Computed values

With PET-MAD-S 1.6 (machine-learned potential), we obtain for BaAu2TiTe4 (I222) (remark: doubtful: it relaxed to a cell whose proportions differ from the given one's by over 8%) an energy of formation of -0.8 eV/atom. Calculations on Mg3Y3IrSi2 (P-62m) with GGA-PBEsol yield a phonon-limited resistivity at 300 K of 37 μΩ cm. With GGA-PBEsol, we obtain for CaIn2Te4 (I4/m, No. 87) an elastic constant C13 of 5.85 GPa, an elastic constant C33 of 48.00 GPa, an elastic constant C44 of 6.58 GPa, a Poisson's ratio (Hill average) of 0.254, a longitudinal speed of sound in a polycrystal of 2.381 km/s and a transverse speed of sound in a polycrystal of 1.369 km/s. Calculations on N4NbTa3 (P-6m2, No. 187) with PET-MAD-S 1.6 (machine-learned potential) yield a volume of 11 Å³/atom. Calculations on Nb8TaW3 (C2/m) with r²SCAN yield a density of states within about 0.4 eV of the Fermi level of 1.051 states/eV per atom, a shear modulus (Hill average) of 35.09 GPa, a Young's modulus (Hill average) of 99.56 GPa, a highest zone-centre vibration of the computed cell of 229.1 cm⁻¹, an energy of mixing from Nb2W and Nb2Ta in the I4/mmm structure of 5.553 meV/atom and a Poisson's ratio (Hill average) of 0.419. With GGA-PBEsol, we obtain for In3SbTe6Y2 (Cm, No. 8) a bulk modulus of 32 GPa. Calculations on gallium antimonide-I with r²SCAN yield a volume of 29 Å³/atom. Calculations on dititanium nitride (P-3m1, No. 164) (in the Hf2N lattice) with r2SCAN+SOC (remark: doubtful: a control may not isolate what it is meant to, or may not be quite as described) yield a density of states within about 0.2 eV of the Fermi level of 0.848 states/eV per atom.